With VASP (PBE), we obtain for Rh/Rh(100) at 670 K and 2.5 ML/s a terrace diffusion barrier of 0.800 eV, a migration barrier over a descending step of 1.03 eV, a log10 of the island density in cm⁻² of 12.35, an exposed seed area fraction after 1 ML of deposition of 26.8 % and an atoms embedded in the seed layer by exchange of 0.0 %.
With VASP (PBE), we obtain for Pd/Pd(100) at 310 K and 0.001 ML/s a terrace diffusion barrier of 0.737 eV, a migration barrier over a descending step of 0.901 eV, a log10 of the island density in cm⁻² of 12.91, an exposed seed area fraction after 1 ML of deposition of 30.1 % and an atoms embedded in the seed layer by exchange of 0.0 %.
Calculations on Ag grown on +2%-strained Pd(100) at 300 K and a deposition rate of 1 ML/s with VASP (PBE) yield a terrace diffusion barrier of 0.507 eV, a migration barrier over a descending step of 0.491 eV, a log10 of the island density in cm⁻² of 12.96, an exposed seed area fraction after 1 ML of deposition of 17.6 % and an atoms embedded in the seed layer by exchange of 0.0 %.
With VASP (PBE), we obtain for Cu on Rh(100) (substrate temperature 450 K, deposition rate 0.05 ML/s) a terrace diffusion barrier of 0.561 eV, a log10 of the island density in cm⁻² of 11.56, an exposed seed area fraction after 1 ML of deposition of 9.84 % and an atoms embedded in the seed layer by exchange of 0.0 %.
With VASP (PBE), we obtain for Au on Pd(100) (substrate temperature 370 K, deposition rate 0.05 ML/s) a terrace diffusion barrier of 0.601 eV, a migration barrier over a descending step of 0.497 eV, a log10 of the island density in cm⁻² of 12.25, an exposed seed area fraction after 1 ML of deposition of 1.33 % and an atoms embedded in the seed layer by exchange of 0.1 %.
Calculations on Ag on Ag(100) at +2% strain, at 290 K and 2 ML/s with VASP (PBE) yield a terrace diffusion barrier of 0.470 eV, a migration barrier over a descending step of 0.600 eV, a log10 of the island density in cm⁻² of 12.77, an exposed seed area fraction after 1 ML of deposition of 29.8 % and an atoms embedded in the seed layer by exchange of 0.0 %.
With VASP (PBE), we obtain for Cu on Pd(100) at −2% strain, at 289 K and 0.001 ML/s a terrace diffusion barrier of 0.631 eV, a migration barrier over a descending step of 0.490 eV, a log10 of the island density in cm⁻² of 12.78, an exposed seed area fraction after 1 ML of deposition of 1.10 % and an atoms embedded in the seed layer by exchange of 0.0 %.
With VASP (PBE), we obtain for Pd on Rh(100), at 570 K and 7 ML/s a terrace diffusion barrier of 0.694 eV, a log10 of the island density in cm⁻² of 12.22, an exposed seed area fraction after 1 ML of deposition of 5.76 % and an atoms embedded in the seed layer by exchange of 0.0 %.
Calculations on Cu/Cu(100) at 270 K and 0.001 ML/s with DFT (PBE) yield a terrace diffusion barrier of 0.553 eV.